{"compound": "Si dangling bond (Si_3≡Si•) with added Cl near the HfSiO4/Si(001) interface", "system": "distance from interface 1 0.7 Å, within Si, upper (001) face adjoining HfSiO4", "method": "hybrid DFT (HSE06)", "remark": "one site in one model; the site was built around H, so may be tight; a lower structure may be missing; not checked against measurements", "binding energy Eb referenced to an isolated Cl atom, positive for a bound state, with the defect charge unchanged at 0 [eV]": 3.36, "binding energy referenced to a single Cl atom in vacuum (p-type limit with EF at the Si VBM, positive for exothermic binding) [eV]": 3.25, "energy required to remove Cl as a free atom with EF at the center of the Si bandgap [eV]": 3.36, "Eb vs. free Cl atom (EF = EC of Si, positive if bound) [eV]": 3.16}
{"compound": "near-interfacial C DB (three back bonds to Si) with added Cl in a stack of Al2O3 on (0001)-face 4H-SiC", "system": "1.1 Å deep in 4H-SiC, interface 2, C-face (000-1) 4H-SiC/Al2O3", "method": "DFT (r2SCAN)", "remark": "one site in one model; the site was built around H, so may be tight; a lower structure may be missing; the passivant doesn't stay bonded at the defect; the defect moves or rebonds away from this site; its depth differs with its charge; not checked against measurements", "binding energy Eb referenced to an isolated Cl atom, positive for a bound state, with the defect charge unchanged at -1 [eV]": 1.25, "binding energy of Cl relative to the gas-phase atom (Fermi energy at the valence-band maximum of 4H-SiC, positive if favourable) [eV]": 0.31, "binding energy relative to an isolated Cl atom with the Fermi level at midgap of 4H-SiC (positive = bound) [eV]": 1.31, "energy cost of removing the bound Cl as a free atom with EF at the conduction band edge of 4H-SiC [eV]": 2.61}
{"compound": "(V_O + Cl) near the interface of monolayer MoS2 with an overlying amorphous Al2O3 film", "system": "z = 1.5 Å into amorphous Al2O3, with z = 0 at interface 1", "method": "HISS", "remark": "one site in one model; not checked against measurements", "binding energy Eb referenced to an isolated Cl atom, positive for a bound state, with the defect charge unchanged at +1 [eV]": 5.36}
{"compound": "regular Si-Si bond + Cl, near the SiO2/Si0.75Ge0.25(001) interface (Si0.75Ge0.25 strained to Si)", "system": "z = 1.6 Å into Si0.75Ge0.25, with z = 0 at interface 1", "method": "hybrid DFT (HSE06)", "remark": "one site in one model; the passivant doesn't stay bonded at the defect; the defect moves or rebonds away from this site; its depth differs with its charge; not checked against measurements", "binding energy Eb referenced to an isolated Cl atom, positive for a bound state, with the defect charge unchanged at +1 [eV]": 2.69, "binding energy Eb referenced to an isolated Cl atom, positive for a bound state, with the defect charge unchanged at 0 [eV]": 1.49, "energy gain upon attaching an isolated chlorine atom with the electron chemical potential at the VBM of Si0.75Ge0.25 [eV]": 1.57, "energy gain on capture of a neutral Cl atom from vacuum (Fermi level at the centre of the Si0.75Ge0.25 gap, positive if exothermic) [eV]": 1.49}
{"compound": "Ge dangling bond (backed by two Ge and one Si) with added Cl near the interface of SiO2 on relaxed Si0.25Ge0.75(001)", "system": "z = 0.5 Å into Si0.25Ge0.75, with z = 0 at interface 2", "method": "HISS", "remark": "one site in one model; the site was built around H, so may be tight; a lower structure may be missing; not checked against measurements", "binding energy Eb referenced to an isolated Cl atom, positive for a bound state, with the defect charge unchanged at 0 [eV]": 3.32, "energy gain upon attaching an isolated chlorine atom with the electron chemical potential at the VBM of Si0.25Ge0.75 [eV]": 3.32, "energy gain on capture of a neutral Cl atom from vacuum (Fermi level at the centre of the Si0.25Ge0.75 gap, positive if exothermic) [eV]": 3.07, "binding energy relative to an isolated Cl atom with the Fermi level at the conduction band minimum of Si0.25Ge0.75 (positive = bound) [eV]": 2.51}
{"compound": "a Se vacancy with added Cl near the interface of amorphous HfO2 on monolayer WSe2", "system": "1.6 Å into the monolayer WSe2 from interface 1", "method": "HISS", "remark": "one site in one model; its depth differs with its charge; not checked against measurements", "binding energy Eb referenced to an isolated Cl atom, positive for a bound state, with the defect charge unchanged at -1 [eV]": 3.06, "binding energy Eb referenced to an isolated Cl atom, positive for a bound state, with the defect charge unchanged at -2 [eV]": 3.66, "passivation energy relative to a free Cl atom (positive for binding), EF at the conduction-band edge of monolayer WSe2 [eV]": 3.66}